Calculated properties

Task: estimate the HSE06 result for orthorhombic MoTaCsSe2S2 (space group Pmm2).
Answer: theoretical Eg^dir 1.49 eV and theoretical fundamental gap including spin–orbit effects 1.30 eV

Q: What does r2SCAN give for the (510) surface of orthorhombic Ni4Hf3Si4 (space group Immm) (nonmagnetic calculation)?
A: The work function is 4.27 eV.

Q: What does r2SCAN+rVV10 give for monoclinic Bi3Lu5S12 (space group C2)?
A: The net magnetization is 0.00 μB/atom.

Q: What does r2SCAN+rVV10 give for the (121) surface of orthorhombic Ag2GeTeS2 (space group Imm2)?
A: The γ_surf is 0.45 J/m2.

Task: estimate the r2SCAN result for monoclinic TaGdCa2O6 (space group P21).
Answer: ρ_calc 6.49 g/cc, E_hull (compound itself excluded from the hull) -1 meV per atom and cohesive energy (E_coh) 6.76 eV atom⁻¹

Task: estimate the r2SCAN result for tetragonal La3O4I (space group P4/mmm).
Answer: incompressibility 57 GPa

Task: estimate the HSE06 result for Rb4NaCuO3 (space group Immm).
Answer: theoretical Eg^dir 2.55 eV and theoretical fundamental gap including spin–orbit effects 2.46 eV

Q: What does r2SCAN give for the (100) surface of antiperovskite Sr3GeO (space group Pnma)?
A: The γ_surf is 0.64 J/m2.

Q: What does r2SCAN give for rhombohedral Hf5Y2La3N10 (space group R-3m)?
A: The ρ_calc is 9.83 g/cc, the E_hull (compound itself excluded from the hull) is -12 meV per atom, the cohesive energy (E_coh) is 6.86 eV atom⁻¹ and the electronic density of states at the Fermi level N(EF) is 0.24 per eV per atom.

Task: estimate the r2SCAN result for trigonal Ga3PtNi2 (space group P-3m1) (nonmagnetic calculation).
Answer: ΔHf -0.39 eV atom⁻¹

Task: estimate the r2SCAN result for monoclinic WTiO5 (space group Cc).
Answer: theoretical band gap 3.21 eV

Task: estimate the r2SCAN result for monoclinic Sn4Fe3 (space group C2/m).
Answer: largest atomic magnetic moment 2.66 Bohr magnetons, magnetic polarization J 0.00 T, absolute value of the spin polarization at EF 0.00 % and energy advantage of parallel spin alignment over the best alternative arrangement -19 meV per magnetic atom

Q: What does r2SCAN give for rhombohedral Hf3GeB4 (space group R-3m)?
A: The net magnetization is 0.00 μB/atom.

Task: estimate the r2SCAN+D4 result for triclinic (C16H17ONSe)(C16H17O2N) (space group P1).
Answer: volume per atom 9.0 Å3/atom

Task: estimate the r2SCAN result for RbGaH3 (space group P-1).
Answer: shear elastic modulus 5 GPa and modulus of elasticity in tension 14 GPa

Task: estimate the G0W0 with spin-orbit coupling result for Ga6SbIO14F2 (space group Imm2).
Answer: theoretical band gap 2.63 eV

Task: estimate the r2SCAN result for monoclinic Hf9Be8N18 (space group Cm).
Answer: ΔHf -1.34 eV atom⁻¹

Q: What does r2SCAN give for the neutral O vacancy in alpha-MoCs2O4 (space group Pnma) (μ_O at the O-rich limit)?
A: The defect formation energy is 4.92 eV.

Task: estimate the an optimally tuned hybrid (PBE-based) result for trigonal ScH2I (space group P-3m1).
Answer: optimally tuned αSR 25.0 % and Wannier spread Ω of the orbital used for tuning 1.82 Å²

Q: What does r2SCAN+rVV10 give for RbKNb2Te4 (space group P-3m1)?
A: The incompressibility is 49 GPa.

Q: What does r2SCAN give for cubic Ga4Ni12C3 (space group Im-3m)?
A: The net magnetization is 0.00 μB/atom.

Task: estimate the r2SCAN+U result for cubic CrGaSr2O6 (space group Fm-3m).
Answer: ρ_calc 5.79 g/cc and E_hull (compound itself excluded from the hull) 103 meV per atom

Q: What does r2SCAN give for cubic WNa2O4 (space group Fd-3m)?
A: The hole self-trapping energy is 0.58 eV and the depth of the in-gap state of the self-trapped hole is 1.46 eV.

Q: What does r2SCAN give for rhombohedral Al2Fe3Nb3 (space group R-3m)?
A: The net magnetization is 0.00 μB/atom.

Q: What does r2SCAN+rVV10 give for monoclinic Sr3BrCl5 (space group C2/m)?
A: The volume per atom is 33.8 Å3/atom.

Task: estimate the r2SCAN result for Mg3Ta2Mo2Si2N10 (space group P-3m1).
Answer: net magnetization 0.00 μB/atom

Task: estimate the r2SCAN result for cubic W2NbTa (space group Fm-3m).
Answer: volume per atom 16.8 Å3/atom

Task: estimate the r2SCAN result for monoclinic Hf29MnN40 (space group C2/m) (remark: the magnetic order is undecided).
Answer: net magnetization 0.04 μB/atom

Task: estimate the r2SCAN, against HSE06's band edges result for H at an interstitial site in Zn2SiO4-IV.
Answer: donor level below the CBM 0.55 eV, deepest defect level measured from the nearest band edge 0.55 eV, acceptor level above the VBM 4.10 eV and defect formation energy of the +1 hydrogen interstitial at the valence band edge with respect to gaseous H2 -2.19 eV

Task: estimate the r2SCAN result for monoclinic Ti5LiN6 (space group C2/m).
Answer: net magnetization 0.00 μB/atom

Task: estimate the r2SCAN+rVV10 result for rhombohedral BiLuNa2Te4 (space group R-3m).
Answer: volume per atom 31.1 Å3/atom

Q: What does r2SCAN+rVV10 give for tetragonal GaZn3S4Cl (space group P-4)?
A: The ΔHf is -1.00 eV atom⁻¹.